Q: What does r2SCAN give for the trigonal Ti₉O₂N₄ (101̄0) surface in P3̄c1 (top layer Ti₂.₅O₂ (out of Ti₃O₂), then Ti₃N₂ and, on the other side, top layer 0.5 Ti (out of Ti₃O₂), then Ti₃N₂)?
A: The avg. surface energy γs is 2.52 J m-2 and the mean direction-averaged surface stress (tensile positive) is 0.2 N/m.

Q: What does HSE06 give for substitutional Nb on the Zr site in monoclinic ZrSnF₆ in P2/c?
A: The (+/0) donor level above the valence band is 2.29 eV, the (+/0) donor level below the conduction band is 2.74 eV, the (0/-) acceptor level above the valence band is 3.76 eV and the (0/-) acceptor level below the conduction band is 1.27 eV.

Q: What does r2SCAN+rVV10 give for the triclinic AuSnF₆ (212) surface in P1̄ (top layer F, then 2 F)?
A: The calculated surface electronic gap is 0.85 eV.

Task: estimate the r2SCAN+rVV10 result for monoclinic TlRuBr₆ in C2/m.
Answer: layer thickness d (between outermost atomic centres) 3.54 angstrom, interlayer d-spacing of the bulk 5.48 angstrom and shortest interlayer contact distance d_min 3.68 angstrom

Q: What does r2SCAN+rVV10 give for trigonal SnSiTe₃ in P3̄1m?
A: The E_exf is 19.1 meV Å⁻², the E_exf is 83 meV/atom, the exfoliation energy for a more favorable stacking order is 19.7 meV Å⁻², the monolayer DOS at EF is 0.44 per eV per atom and the monolayer WF is 4.95 eV.

Task: estimate the r2SCAN result for the monoclinic Ca₂Mg₂As₃ (101̄) surface in C2/m (top layer Mg, then CaAs₂).
Answer: calculated surface electronic gap 0.74 eV

Q: What does r2SCAN give for the monoclinic FeCr₂Se₄ (100) surface in C2/m (top layer Cr, then Se)?
A: The mean of the two principal surface stresses (tension positive) is -0.2 N/m.

Q: What does HSE06 give for the orthorhombic W₁₁MoO₃₆ (001) surface in Pmmm (top layer a half-occupied layer of O, then MoO, from the bulk band edges)?
A: The electron affinity is 7.27 eV.

Q: What does HSE06 give for interstitial H in LiTbSe2 in R-3m (remark: 4f levels left out)?
A: The (+/-) transition level above the valence band is 1.41 eV and the (+/-) transition level below the conduction band is 0.89 eV.

Task: estimate the r2SCAN with HSE06 band edges result for substitutional Li on the Ca site in rocksalt CaS (remark: further charges may be stable).
Answer: no-phonon line energy for electron trapping by the defect in charge state 0 2.95 eV, relaxation energy E_rel (electron capture, initial charge 0) 0.46 eV, average phonon energy for electron capture in charge state 0 33 meV, lower bound on the HR factor for electron capture at charge 0 13.8, classical barrier for nonradiative electron capture in the 0 charge state 3.34 eV and peak emission energy Eem for electron capture at charge 0 (if radiative) 2.49 eV

Task: estimate the r2SCAN+U result for a neutral vacant O site in triclinic BaCo₂(P₂O₇)₂ in P1̄ (2i, frac. coords. 0.44 0.02 0.22, μ_O at the O-rich limit).
Answer: formation energy 1.52 eV

Task: estimate the r2SCAN result for the eta-Mn₃N₂ (110) surface (top layer Mn₃N₂, then Mn₃N₂).
Answer: mean of the two principal surface stresses (tension positive) 2.4 N/m

Task: estimate the r2SCAN result for the trigonal CaAl₂Ge₂ (101̄0) surface in P3̄m1 (top layer a half-occupied layer of Ca, then AlGe).
Answer: workfunction 2.77 eV

Task: estimate the r2SCAN result for the monoclinic Hf₂Zr₂C₃ (001) surface in C2/m (top layer Hf, then C).
Answer: workfunction 3.40 eV

Q: What does r2SCAN give for the orthorhombic YWC₂ (100) surface in Pnma (top layer C, then C and YW)?
A: The mean of the two principal surface stresses (tension positive) is -4.3 N/m.

Task: estimate the HSE06 result for the Hf-vacancy pair (Hf_In–Va_In) in cubic In₂O₃ (remark: the host may rearrange around Hf_In–v_In(+1)).
Answer: pairing energy ((Hf_In-Va_In)[+] from Hf_In[+] + Va_In[0], positive = bound) 0.53 eV

Task: estimate the r2SCAN result for the tetragonal CdBeO₂ (101) surface in I4̄2d (top layer a half-occupied layer of O, then Cd).
Answer: surface relaxation Δz of the outer O atoms (relative to the slab center, outward positive) 0.01 angstrom

Task: estimate the HSE06 result for the tetragonal ordered BeSn₀.₅Ge₀.₅P₂ (101) surface in I4̄ (top layer Be, then P, from the bulk band edges).
Answer: electron affinity 3.91 eV

Q: What does r2SCAN give for the orthorhombic Sc₄AsTe₃ (010) surface in Cmmm (top layer Sc₂AsTe, then Sc and, on the other side, top layer Sc, then 2 Te)?
A: The avg. surface energy γs is 0.47 J m-2 and the mean direction-averaged surface stress (tensile positive) is 1.7 N/m.

Q: What does r2SCAN+rVV10 with HSE06 band edges give for interstitial Bi in KBiS2 in R-3m (remark: further charges may be stable)?
A: The (3+/+) transition level above the valence band is 0.94 eV and the (3+/+) transition level below the conduction band is 1.19 eV.

Task: estimate the r2SCAN result for the (102) surface of Cu4CdZnSn2S8 in P-42m (ending in Cu2CdSnS4 over S, from the bulk band edges).
Answer: ionisation energy 5.45 eV

Task: estimate the r2SCAN with HSE06 band edges result for B vacancy in Ba2B4Se13 in P21/c (site 4e at 0.48 0.73 0.4, in the growth that favours it most) (remark: further charges may be stable).
Answer: midgap formation energy 1.41 eV

Q: What does r2SCAN with HSE06 band edges give for a vacant W site in scheelite-type SrWO₄?
A: The unpaired electron count at charge +2 is 2, the unpaired electron count at charge +1 is 1, the unpaired electron count at charge 0 is 0.00, the unpaired electron count at charge -1 is 1, the unpaired electron count at charge -3 is 1 and the unpaired electron count at charge -4 is 0.00.

Task: estimate the DD-RSH-CAM result for substitutional Sn on the C site in orthorhombic Si₂(CN₂)N₂ in Aea2.
Answer: (0/-) acceptor level above the valence band 3.57 eV, (0/-) acceptor level below the conduction band 3.89 eV, (-/2-) double acceptor level above the valence band 4.80 eV and (-/2-) double acceptor level below the conduction band 2.66 eV

Task: estimate the r2SCAN with HSE06 band edges result for a Sb antisite on the Ni site in orthorhombic AgNiSbS₃ in P2₁2₁2₁ (in the growth limit that most favours this defect) (remark: further charges may be stable).
Answer: midgap formation energy 0.55 eV

Q: What does r2SCAN give for the tetragonal Y₅Ir₃ (110) surface in P4/ncc (top layer a half-occupied layer of Y, then Y₂Ir₂)?
A: The workfunction is 3.06 eV.

Q: What does r2SCAN+rVV10 with HSE06 band edges give for an interstitial H atom in orthorhombic HgCd₂SeS₂ in Cmc2₁?
A: The (+/0) donor level above the valence band is 1.38 eV and the (+/0) donor level below the conduction band is 0.01 eV.

Task: estimate the HSE06 result for the orthorhombic Ba(NH₃)(BH₄)₂ (001) surface in Pnma (top layer H, then 2 H, from the bulk band edges).
Answer: electron affinity 0.82 eV

Q: What does r2SCAN+rVV10 give for a neutral vacant Te site in tetragonal ordered CuIn₀.₅Al₀.₅Te₂ in I4̄2m (tellurium chemical potential at its upper limit)?
A: The formation energy without structural relaxation is 3.86 eV and the change in total magnetization is 0.0 μB.

Task: estimate the r2SCAN result for a random alloy of AgAl0.25Ga0.75Se2 in I-42d.
Answer: ⟨dNN(Al–Se)⟩ 2.40 angstrom and ⟨dNN(Ga–Se)⟩ 2.42 angstrom

Task: estimate the r2SCAN with HSE06 band edges result for substitutional Cl on the O site in cubic ordered In₁.₅Ga₀.₅O₃ in Ia3̄ (remark: further charges may be stable).
Answer: (+/0) donor level above the valence band 2.72 eV and (+/0) donor level below the conduction band 0.02 eV

Q: What does r2SCAN+rVV10 give for the monoclinic MnTa₂Se₆ (401̄) surface in C2/m (top layer Se, then Ta)?
A: The workfunction is 5.20 eV.